Simulation summary

Within r²SCAN, the (10-11) surface plane of rhombohedral Rh-Al compound Rh3Al4 (R-3m) (thickness t = 10.7 Å) is found to have a D(E) averaged from about 0.2 eV below to about 0.2 eV above EF of 0.458 states/eV per atom.